Calculated properties

1. Si(110):H with one Si–H bond per top-layer atom, reaction Si-H* + SiHCl3 → Si-Cl* + SiH2Cl2, 1.25 nm² surface unit cell: r2SCAN+rVV10 r(Si–Cl) for the bond formed, product structure 2.09 angstrom